## MnAu2 (I4/mmm)
DFT (r2SCAN) results
Fermi-level DOS projected onto Mn 3d orbitals (per eV per Mn atom): 0.28
Fermi-level DOS projected onto Au 5d orbitals (per eV per Au atom): 0.049

## Hf4C2N (C2/m)
DFT (r2SCAN) results
Fermi-level DOS projected onto Hf 5d orbitals (per eV per Hf atom): 0.43
Fermi-level DOS projected onto C 2p orbitals (per eV per C atom): 0.086
Fermi-level DOS projected onto N 2p orbitals (per eV per N atom): 0.12

## FrKN4 (I4_1/amd)
DFT (r2SCAN) results
Fermi-level DOS projected onto N 2p orbitals (per eV per N atom): 0.62

## CaCoNiB2 (I-4m2)
DFT (r2SCAN) results
Fermi-level DOS projected onto Ca 3d orbitals (per eV per Ca atom): 0.27
Fermi-level DOS projected onto Co 3d orbitals (per eV per Co atom): 0.51
Fermi-level DOS projected onto Ni 3d orbitals (per eV per Ni atom): 0.19
Fermi-level DOS projected onto B 2p orbitals (per eV per B atom): 0.25